Calculated properties

Q: What does r²SCAN on HSE06 geometries give for the Ca_Al–Ge_Al pair in alpha-Al2O3 (space group R-3c, #167) (charge -1, spin 1/2, about C3 symmetry, nucleus: Al with 6 O at 1.82 to 1.99 Å, 2.83 Å from the atom with the most spin, mean of 3 alike) (remark: this charge is never the stable one)?
A: The ²⁷Al nuclear quadrupole coupling constant (NQCC) is 3.43 MHz and the spin density integrated over the atom's Voronoi cell is -0.001 electrons.

Q: What does DD-PBE0 on HSE06 geometries give for the Ga_Al–V_Al pair in AlN (charge -2, spin 1/2, about Cs symmetry, nucleus: Al with 4 N at 1.88 to 1.90 Å, 4.6 Å from the atom with the most spin, mean of 2 alike)?
A: The ²⁷Al nuclear quadrupole coupling constant (NQCC) is 2.16 MHz and the spin density integrated over the atom's Voronoi cell is 0.003 electrons.